We ran DFT-HSE06 on tetragonal SrSc<sub>2</sub>In<sub>3</sub> [P4/mmm, tetragonal] (remark: doubtful: it includes the strain energy of another functional's geometry) and found that its ΔH<sub>f</sub> is -0.46 eV per atom.
We ran DFT-PBEsol on trigonal Sr<sub>3</sub>RuSb<sub>2</sub>O<sub>6</sub> [P-3m1, trigonal] and found that its ΔH<sub>f</sub> is -1.77 eV per atom.
When a two-dimensional structure of monoclinic MgSnAt<sub>4</sub> [C2/m, monoclinic] (1 layer thick) is calculated with r2SCAN+rVV10 (remark: doubtful: it includes the strain energy of another functional's geometry), the ΔH<sub>f</sub> is -0.84 eV per atom.
We ran DFT-PBEsol on Ca3Zn2Ge4 [C2/m] and found that its ΔH<sub>f</sub> is -0.53 eV per atom.
We ran PET-MAD-S 1.6 (machine-learned potential) on Rh5Zn4Si [P4/mmm] and found that its ΔH<sub>f</sub> is -0.58 eV per atom.
When Cd3Hg3S2Se4 [P1] is calculated with PET-OMAD-S (machine-learned potential), the ΔH<sub>f</sub> is -0.39 eV per atom.
When a two-dimensional structure of monoclinic WMoSSe<sub>3</sub> [P2<sub>1</sub>/m, monoclinic] (1 layer thick) is calculated with r2SCAN+D3(BJ)-ATM, the ΔH<sub>f</sub> is -0.71 eV per atom.
We ran mBEEF on monoclinic CaRuPb<sub>2</sub>O<sub>6</sub> [P2<sub>1</sub>/c, monoclinic] (remark: doubtful: it includes the strain energy of another functional's geometry) and found that its ΔH<sub>f</sub> is -1.59 eV per atom.